Calculated properties

Crystal & Symmetry & Case & Theory & Remark & Result & experiment \\
\hline
Nb₅Se₂S₂(001) slab & C2/m & 6.9 Å slab & WC & - & work function 3.4 eV & - \\
rock-salt sodium chloride(001) slab & Fm3̄m & 14.0 Å slab & DFT (PBE) & - & E_vac − E_CBM 1.7 eV & NaCl (Fm-3m): electron affinity 0.5 eV (single crystal, from Ag vacuum threshold minus Ag contact barrier, internal photoemission threshold) \\
BeZn2SSe2 & P3m1 & (11-20) surface, 7.6 Å film & PBEsol+D3(BJ) & doubtful: it includes the strain energy of another functional's geometry & E_surf 0.6 J m-2 & - \\
MnCoSeTe & P3m1 & - & DFT (PBE) & - & cell volume per atom 19 Å³/atom & - \\
TaNbAsP & Imm2 & - & DFT (PBE) & - & formation energy -0.8 eV per atom & - \\
titanium orthosilicate & P321 & boron atom occupying a silicon lattice site (BSi), 1 in every 6 substituted & DFT (PBEsol) & - & energy of substitution 4.2 eV & - \\
SrSnN₂ & P4/nmm & - & HSE03 & - & calculated VBM–CBM gap 1.3 eV & - \\
GST124(101̄1) slab & R3̄m & 11.0 Å slab & DFT (PBE) & doubtful: it includes the strain energy of another functional's geometry & E_surf 0.2 J m-2 & - \\
γ-gallium selenide & - & neutral gallium vacancy defect (VGa) (site 2 of 2), 28-atom cell, Se-rich growth conditions & DFT-LDA & doubtful: it includes the strain energy of another functional's geometry & E_form 1.9 eV & - \\
zinc-blende cadmium oxide(110) slab & - & 7.3 Å slab & DFT (PBE) & - & E_surf 0.7 J m-2 & CdO (Fm-3m): mean surface energy 0.5 J/m² (rough surface enthalpy from heat of dissolution of powder, heat of solution calorimetry) \\
BiSb3SeTe5 & Cm & neutral Sb vacancy (site 3 of 3), 30-atom cell, from the pure elements & r2SCAN+D3(BJ) & doubtful: it includes the strain energy of another functional's geometry & E_form 1.9 eV & - \\
HfMoN2 & P-6m2 & neutral O interstitial, 36-atom cell, from the pure elements & rVV10 & doubtful: it includes the strain energy of another functional's geometry & E_form 0.1 eV & - \\
W₂MoS₆ & - & 2D sheet & r2SCAN meta-GGA & - & calculated largest E_g near the Fermi energy 1.800 eV; calculated energy of the lowest unoccupied state relative to the highest occupied state 1.800 eV & - \\
AlIn3AsSb3 & Amm2 & - & PET-OMAD-S (machine-learned potential) & - & bulk modulus B 44 GPa & - \\
LaPd2As2 & I4/mmm & Cd substituting for Pd, 1 in 10 & r2SCAN meta-GGA & - & length of lattice vector a 4.298 angstrom; lattice parameter c 10.82 angstrom; ⟨d_NN⟩ (dopant site, 4-fold coordination) 2.711 angstrom; ΔV_atom/V_atom 2.140 % & - \\
MoSSe & P6̄m2 & neutral selenium-on-sulfur antisite (SeS), vs. pure elements, 24 atoms/cell & PBE+D3(BJ) & - & E_form 0.5 eV & - \\